compound, symmetry, system, theory, remark, calculated energy gap [eV]
rhombohedral NiPt2Si4, R-3m, -, HSE06, -, 0.00
trigonal AlCuW, P3112, -, PBEsol, -, 0.00
monoclinic BaHf2Se8Sr3, Pm, -, PBEsol, -, 1.88
monoclinic As3Sb5Se12, Pm, -, HSE06+D3, -, 1.09
monoclinic As2AuIn(010) slab, C2/m, 5.5 Å thick film, rMS-RPBEl, -, 0.00
hexagonal CrRh2(10-10) slab, P63/mmc, 9.2 Å thick film, GAM, doubtful, 0.00
CsY2TlSe4, P-6m2, "(11-20) surface, 8.3 Å film", optPBE-vdW, -, 2.08
orthorhombic N6Nb5Ta3, Amm2, -, PBEsol+DMFT, -, 0.00
trigonal Pd2Pt7(0001) slab, P-31m, 20.3 Å thick film, HSE06, -, 0.00
orthorhombic BaS3V, -, -, HISS, doubtful, 0.44
cubic Cd3MgSe4, P-43m, -, DD-r²SCANH, -, 2.47
hexagonal Ge2HfRh3(10-10) slab, P63/mmc, 7.3 Å thick film, HSE06, -, 0.00
monoclinic Au2Ni6Pb5Sn7, Pm, -, HSE06, -, 0.00
orthorhombic HfPd6Zn5(010) slab, Cmmm, 12.0 Å thick film, HSE06, -, 0.00
tetragonal AgAl3(101) slab, P4/nmm, 11.3 Å thick film, HSE06, -, 0.00
tetragonal CoO6PtSr2(100) slab, I4/m, 10.5 Å thick film, PBEsol, -, 0.00
tetragonal Pt4Ru5(110) slab, I4/mmm, 11.5 Å thick film, r²SCAN, -, 0.00
orthorhombic Ge2IrLa(001) slab, Cmcm, 6.6 Å thick film, r²SCAN, -, 0.00
Al2NiPt, -, "film, in (110) orientation,, approx. thickness 8 Å, Ti instead of the outermost Al", HSE06, -, 0.00
SrCaAg, C2/m, -, HISS, -, 0.00
B19 AuTi(100) slab, -, 18.4 Å thick film, r²SCAN, -, 0.00
PdAuBi6, R-3, "(11-20) surface, 10.5 Å film", HISS, -, 0.00
orthorhombic Ir6Mg5Ti(001) slab, Immm, 19.5 Å thick film, HSE06, -, 0.00
tetragonal Ag4AlSc5(110) slab, P4/mmm, 4.8 Å thick film, HSE12, -, 0.00
tetragonal Mn3Ni, I4/mmm, -, PBEsol, doubtful, 0.00
monoclinic SSe3Si2, C2/m, -, r²SCAN+D3(BJ), -, 2.24
hexagonal As2In2Mg, P63/mmc, -, HSE12s, -, 0.00
SnTi5, -, "film, in (100) orientation,, approx. thickness 8 Å, Nb instead of the outermost Ti", r²SCAN, -, 0.00
tetragonal In8Mg(001) slab, I4/mmm, 9.8 Å thick film, HSE06, -, 0.00
Rb2Se5, C2/m, "(010) surface, 8.5 Å film", WC, -, 0.85
SrAg2Te2, C2/c, "(001) surface, 10.1 Å film", HSE06, -, 2.32
Sr5N2S2, C2/m, -, DD-r²SCANH, -, 2.06